DFT (PBE) gives Ta5NbN6 (Cm) an a-axis lattice constant of 10.46 angstrom, a cell parameter along the b axis of 5.847 angstrom, a c lattice constant of 5.233 angstrom, a density ρ of 12.96 g/cc, an average nearest-neighbour interatomic distance of 2.091 angstrom and a lattice parameter β (conventional cell) of 120.0 °. MACE-MPA-0 (machine-learned potential) gives VRuNb2O8 (Immm) (-2% biaxial strain in the (001) plane) a volume of 11.2 Å3/atom. DFT-LDA predicts that SnBiBr (P3m1) has a min. optical phonon freq. at Γ (imag. as negative) of 39.27 cm⁻¹. r2SCAN meta-GGA gives MnCoNi2 (Pmmm) (+0.5% uniaxial strain along [001]) a near-Fermi-level density of states (DOS, window half-width ≈ 0.4 eV) of 0.869 states/eV per atom and a maximum local spin moment of 3.380 Bohr magnetons. DFT (PBE) predicts that InGaNSb (P3m1) has a volume of 21.1 Å3/atom. PBE+SOC predicts that In2Ag3Sn2 (C2/m) has a calculated bandgap of 0.00 eV. MACE-MPA-0 (machine-learned potential) gives ZrMoN2 (P-3m1) a bulk modulus B of 274 GPa. HSE03 predicts that a sheet of InGaSe2 (+3.2% uniaxial strain along a shortest lattice vector) (remark: doubtful) has a conduction band minimum below the vacuum level of 4.40 eV.